{"formula": "interstitial O in amorphous Ga-Zn oxide (Ga:Zn = 1:5)", "case": "at a site where it rests at charge 0 as a peroxide ion, with O bonded to Zn at 1.93 Å, Zn at 2.08 Å, and O bonded to Zn at 1.94 Å, Zn at 1.98 Å, Fermi level at the conduction band minimum, against ½O2", "xc": "r2SCAN", "remark": "a learned potential made the glass; not checked against measurements, and a related check on crystals missed; one site in one model; includes a lasting rearrangement of the glass", "defect formation energy E^f[X^q] for q = -2 [eV]": -1.30}
{"formula": "Mo(NH3)Cl adsorbed on Mo/N-terminated β-Mo2N(001)", "xc": "r2SCAN+rVV10//rev-vdW-DF2", "remark": "the same calculation in rev-vdW-DF2 missed its lab check", "formation energy relative to Mo(s), HCl(g), NH3(g) and H2(g) [eV]": -1.74}